InGaAl2N4 (space group P-4m2)
functional: DFT (r2SCAN)
magnetization M: 0.00 μB/atom

intermetallic Co2Ni (space group Cmcm)
functional: DFT (r2SCAN)
magnetization M: 1.43 μB/atom

W2Zn3CdPb2O12 (space group I41/acd)
functional: r2SCAN+U
magnetization M: 0.00 μB/atom

YAgGa6 (space group P4/mmm)
functional: DFT (r2SCAN)
magnetization M: 0.00 μB/atom